DFT results

Task: estimate the r2SCAN result for an oxygen–oxygen defect pair (O_P–O_P) in zinc-blende gallium monophosphide (charge -2).
Answer: Bader partial charge q on one phosphorus atom lying 3.5 Å from the defect center -0.82 e, Bader charge of one Ga atom 3.9 Å from the defect center (3rd highest of 3 distinct values at that distance) 0.52 e, Bader charge of one Ga atom 3.9 Å from the defect center (2nd highest of 3 distinct values at that distance) 0.79 e, Ga Bader charge Q_B (single atom, 3.9 Å from defect centre, max. value among 3 types there) 1.03 e, Bader partial charge q on one phosphorus atom lying 4.0 Å from the defect center -0.79 e and Bader partial charge q on one gallium atom lying 4.0 Å from the defect center 0.78 e

Q: What does r2SCAN on r2SCAN+rVV10 geometries give for intact adsorbed AlEt3 on dried amorphous SiO2, with strained, exposed Si and 1.4 free OH per nm² (coverage 0.69 per nm²) (remark: one small patch, and a learned potential made the glass; the surface is metastable, as it has a lower form; at best metastable, as a reacted form is lower)?
A: The E_vac(with adsorbate) − E_vac(without adsorbate) is 0.26 eV.

Task: estimate the harmonic transition-state theory on rev-vdW-DF2 result for the reaction Ir(cod)(Cp)* → Ir(cod)* + (Cp)* on Ir(211) precovered with 7.7 NH per nm² (1.82 nm² cell, cod: 1,5-cyclooctadiene) (remark: this method missed its lab check on clean surfaces' barriers; an adsorbate's ring lies on the surface, and has nearly left its metal; a lower path may have been missed; DFT didn't follow the whole path; may be too fast, as any rise to the separated fragments isn't counted).
Answer: log10 of the forward rate constant in s⁻¹ at 200 °C -6.7, log10 of the forward rate constant in s⁻¹ at 300 °C -3.1 and log10 of the forward rate constant in s⁻¹ at 400 °C -0.6

Q: What does transition-state theory on RPBE with r2SCAN+rVV10's prefactor give for a single Ni atom adsorbed on Cu(100) at a biaxial strain of −1.5% (remark: not checked against measurements)?
A: The single-path hopping rate in the most favorable direction at 25 °C is 3.3 s⁻¹, the single-path hopping rate in the most favorable direction at 100 °C is 870 s⁻¹, the single-path hopping rate in the most favorable direction at 250 °C is 500000 s⁻¹ and the single-path hopping rate in the most favorable direction at 400 °C is 1.7e+07 s⁻¹.

Task: estimate the r2SCAN result for a Zn atom (bonded to 5 O; 3.39 Å from the defect) at interstitial H (charge -1; as H on metal; nearest metals Zn at 1.6 Å, Zn at 1.8 Å, Zn at 3.0 Å, Zn at 3.0 Å and Zn at 3.2 Å) in amorphous gallium zinc oxide with an atomic Ga:Zn ratio of 1:5 (remark: such values missed their lab check; a learned potential made the glass; usually not the lowest form at this charge).
Answer: ⁶⁷Zn quadrupole coupling constant (C_Q) 17.9 MHz and electric-field-gradient (EFG) asymmetry η 0.20

Q: What does harmonic transition-state theory on RPBE//rev-vdW-DF2 give for CCHCCC(a) → CCHCC(a) + C(a), RuAl(110), Al/Ru termination?
A: The log10 of the forward rate constant in s⁻¹ at 200 °C is 2.1, the log10 of the forward rate constant in s⁻¹ at 300 °C is 4.0, the log10 of the forward rate constant in s⁻¹ at 400 °C is 5.3 and the base-10 logarithm of the per-site reverse rate constant in s⁻¹ at 300 °C and unit coverages is -0.2.

Q: What does DD-r2SCAN give for a titanium–hydrogen defect pair (Ti_Si–H_i) in β-trisilicon tetranitride (net spin 0 μB at charge -1 and 1 μB at charge -2) (remark: from an extrapolated curve; such barriers missed their lab check, and real ones can be far lower)?
A: The E_b,n (classical, CC diagram, q = -1 before capture) is 0.43 eV.

Q: What does r2SCAN give for Pd_i diffusion in θ-aluminum(III) oxide [No. 12] (path: the lowest for long-range travel along one line, charge 0) (remark: not checked against measurements)?
A: The minimum eigenvalue of ΔP_ij = P_ij(saddle) − ⟨P_ij(ground state)⟩, averaged over orientations, P being the elastic dipole tensor (positive for expansion) is -2.9 eV, the intermediate principal component of the activation elastic dipole, saddle point minus orientation-averaged ground state (positive if it expands the crystal) is -1.8 eV and the largest eigenvalue of ΔP_ij = P_ij(saddle) − ⟨P_ij(ground state)⟩ averaged over orientations (positive for lattice expansion) is -0.4 eV.

Task: estimate the harmonic transition-state theory on r2SCAN+rVV10//rev-vdW-DF2 result for the reaction NH2* → NH* + H* on Ru(10-15) precovered with 8.9 NH per nm² (1.35 nm² cell) (remark: the same calculation in rev-vdW-DF2 missed its lab check on clean surfaces' barriers).
Answer: log10 of the forward rate constant in s⁻¹ at 200 °C -1.1, log10 of the forward rate constant in s⁻¹ at 300 °C 1.5 and log10 of the forward rate constant in s⁻¹ at 400 °C 3.4

Task: estimate the r2SCAN result for a titanium–hydrogen defect pair (Ti_Mo–H_i) in 2H-moly disulfide [No. 194] (2H polytype, at the measured lattice, charge -1, Cs symmetry, local vibrational mode: the 3rd highest of 3, a bend or wag of H across its bond to S) (remark: the structure may be metastable in r2SCAN).
Answer: KE(defect H)/KE(mode) 0.83, fraction of the mode's kinetic energy on one S atom 1.35 Å from the defect H atom 0.13 and angle of the mode eigenvector to the crystallographic c axis at the defect's hydrogen atom 90 degrees

Q: What does PBEsol on r2SCAN geometries give for Cu-site Hf in amorphous Cu50Ta50 (mean over sites) (remark: not checked against measurements; a learned potential made the glass; only 2 sites gave a value)?
A: The energy of substitution with Hf and Cu chemical potentials taken from the bulk elements is 0.54 eV.

Q: What does r2SCAN give for a Zn atom (bonded to 5 O; 3.98 Å from the defect) at an O vacancy holding one H (charge +1; as H on metal; the missing O was bonded to 4 Zn; nearest metals Zn at 1.9 Å, Zn at 1.9 Å, Zn at 1.9 Å, Zn at 2.2 Å and Ga at 3.4 Å) in a-In–Ga–Zn–O with cation ratio In:Ga:Zn = 5:1:6 (remark: not checked against measurements; a learned potential made the glass; without the cell's charged background, about 0.2 eV higher per unit of positive charge; with the core hole its sign may differ)?
A: The initial-state Zn 1s core-level shift (CLS) from the mean Zn binding energy in the defect-free film is -0.40 eV and the initial-state ΔBE(Zn 1s) vs. the same atom without the defect is -0.12 eV.

Task: estimate the HSE06 result for an iron–germanium defect pair (Fe_Ga–Ge_Ga) in hexagonal gallium mononitride (charge +1, spin 5/2, about Cs symmetry, nucleus: N with 1 Ge at 1.88 Å, 2 Ga at 1.98 Å and 1 Fe at 2.01 Å, 2.01 Å from the atom with the most spin).
Answer: smallest-magnitude principal value of the ¹⁴N hyperfine tensor 3.53 MHz, intermediate-magnitude principal value of the ¹⁴N hyperfine tensor 4.04 MHz, largest-magnitude principal component of the nitrogen-14 hyperfine interaction 6.77 MHz and core-polarization contribution to the ¹⁴N isotropic hyperfine coupling constant -1.20 MHz

Q: What does DD-PBE0 on HSE06 geometries give for Al on Ga's site next to Li on Ga's site in β-Ga2O3 [C2/m] (charge 0, spin 1, on the Ga site with 4 O at a mean 1.84 Å and the Ga site with 6 O at a mean 2.00 Å, about C1 symmetry, nucleus: Al with 6 O at 1.88 to 1.99 Å, part of the defect, 3.65 Å from the atom with the most spin)?
A: The ²⁷Al quadrupolar coupling constant is 2.69 MHz and the Voronoi spin population of the atom is -0.006 electrons.

Q: What does RPBE//r2SCAN+rVV10 give for the reaction O-H* + Ti(OiPr)4 → O-Ti(OiPr)3* + iPrOH (first ligand exchange) on hydroxylated monoclinic-phase HfO2(-111) slab with 2.3 on-top OH, 2.3 bridging OH and 2.3 H2O per nm² (1.31 nm² cell) (remark: r2SCAN+rVV10 missed its lab check on barriers; a higher saddle may lie on the way; includes a rearrangement after desorption)?
A: The overall energy barrier including desorption (largest rise from any state to a later one) is 1.73 eV.

Q: What does HSE06 give for lithium replacing magnesium (Li_Mg) in cubic MgO (magnesium monoxide) [No. 225] (charge +1, spin 1, about Cs symmetry, nucleus: O with 6 Mg at 2.08 to 2.14 Å, 2.95 Å from the atom with the most spin, mean of 2 alike) (remark: HSE06, which gave the structure, may spread the hole too far)?
A: The principal component of A(¹⁷O) with the smallest absolute value is 2.27 MHz, the ¹⁷O principal hyperfine coupling constant (middle by magnitude) is 2.40 MHz, the ¹⁷O principal hyperfine coupling constant (largest in magnitude) is -8.56 MHz and the core-polarization contribution to the ¹⁷O isotropic hyperfine coupling constant is 3.03 MHz.

Q: What does r2SCAN-D4//ωB97X-D3(BJ) give for the reactant complex of the gas-phase oxidative addition Ir(Me-amd)(CO) + SiH2Cl2 → IrH(Me-amd)(SiHCl2)(CO) (singlet; Me-amd: N,N'-dimethylacetamidinate) (remark: not checked against measurements)?
A: The enthalpy relative to the separated reactants at 298 K is -25.2 kJ/mol.

Q: What does r2SCAN+rVV10 give for the reaction Hf(tfac)4* → Hf vacancy + Hf(tfac)4(g) (tfac = trifluoroacetylacetonate) at a top Hf atom (originally bonded to 6 F; already out on the surface, 6.3 Å from its lattice site) on fluorinated monoclinic HfO2(-111), with 18.3 F per nm² (in a rebuilt form of the surface, 1.31 nm² cell) (remark: not checked against measurements; crowded by its periodic images; includes a rearrangement of the surface; the surface has many rebuilt forms, and lower ones may exist; the surface is metastable, as it has a lower form)?
A: The desorption energy of the etching product is 3.45 eV.

Q: What does ωB97M-V//ωB97X-D3(BJ) give for the protonolysis reaction Sn(CH3O)2(CH3)2(g) + CH3OH(g) → Sn(CH3O)3(CH3)(g) + CH4(g) (remark: this method missed its lab check on activation energies)?
A: The ΔH‡ (298 K, singlet path, vs. separated reactants) is 116.8 kJ/mol.

Task: estimate the r2SCAN result for hexagonal WC (tungsten monocarbide) [No. 187] (WC-type structure, in compression along [10-10], other stresses relaxed) (remark: past the first instability in r2SCAN).
Answer: elastic strain energy per atom under a compressive strain of 16% 648.9 meV atom⁻¹, elastic strain energy per atom under a compressive strain of 17% 727.4 meV atom⁻¹ and elastic strain energy per atom under a compressive strain of 18% 802.3 meV atom⁻¹

Q: What does HISS + one-dimensional multiphonon theory with HSE06 coupling give for tantalum replacing zirconium (Ta_Zr) in monoclinic zirconium(IV) oxide [No. 14] (net spin 0 μB at charge +1 and 1 μB at charge 0) (remark: from an extrapolated curve; near or past the s-wave limit, so it only shows fast capture; such values missed their lab check badly, and real capture can be far faster)?
A: The electron capture cross-section σ_n at 300 K via direct multiphonon emission, defect charge q = +1 before capture is 4.4e-13 cm².

Q: What does r2SCAN+rVV10 give for the band of the O-H stretch of OH bonded to Ga (one mode per cell) at the reacting site before the step O-H* + O-AlMe2* → (O)2AlMe* + CH4 (earlier: AlMe3 monomer binds at O-H and loses Me as CH4) on amorphous InGaZnO4 slab bearing 6.9 OH per square nanometer of surface (1.2 nm² cell) (remark: such values missed their lab check in r2SCAN+rVV10; one small patch, and a learned potential made the glass; noisy force constants)?
A: The vibrational frequency in the harmonic approximation is 3801 cm⁻¹, the anharmonic wavenumber estimated from a Morse potential is 3615 cm⁻¹ and the harmonic frequency with H replaced by D is 2768 cm⁻¹.

Q: What does transition-state theory on RPBE with r2SCAN+rVV10's prefactor give for a single Y adatom on bare TiN(100) (remark: the same calculation in r2SCAN+rVV10 missed its lab check on barriers; the program warned about an electronic state)?
A: The single-path hopping rate in the most favorable direction at 25 °C is 1.8e+10 s⁻¹ and the single-path hopping rate in the most favorable direction at 100 °C is 4.2e+10 s⁻¹.

Q: What does r2SCAN give for In interstitial in a-HfO2 (charge 0, mean over cells' lowest sites) (remark: this method missed its lab check; a learned potential made the glass; charge or spin leaves the guest in some cells)?
A: The distance from In to its nearest neighbor is 2.21 angstrom.